Calculated properties

| Formula | Space group | Case | Theory | m_loc (solute) [μB] | Defect-induced magnetic moment change ΔM [μB] |
|---|---|---|---|---|---|
| fcc nickel | - | substitutional Au dopant (Au_Ni) | RPBE | 0.0 | -1.0 |
| Co | Fm-3m | Rh on Co's site | PBEsol | 0.6 | -0.8 |
| rhodium | No. 225 | Co–vacancy pair (V_Rh–Co_Rh), most stable configuration on the diffusion path | PBEsol | 1.6 | 2.0 |
| fcc iridium | No. 225 | Cr–vacancy pair (V_Ir–Cr_Ir), most stable configuration on the diffusion path | PBEsol | 0.0 | 0.0 |